Simulation summary

DFT (r2SCAN) predicts that an Ag interstitial defect (Ag_i) in monoclinic hafnia in P21/c, #14 (total magnetization (μB): 0 for q = +1, 1 for q = 0) (remark: one charge is never the lowest (negative U); such values missed their lab check) has a relaxation energy (charge +1, from the geometry of charge 0) of 0.99 eV, a Huang Rhys factor (charge +1, from the geometry of charge 0) of 27, an effective phonon energy (charge +1, along the +1/0 configuration coordinate) of 30 meV and an effective phonon energy (charge 0, along the +1/0 configuration coordinate) of 27 meV.

ωB97M-V//ωB97X-D3(BJ) predicts that the gas-phase dissociation GaCl2(OSiMe3)⁺ → GaCl2⁺ + OSiMe3 (remark: not checked against measurements) has a dissociation energy at 0 K of 3.22 eV.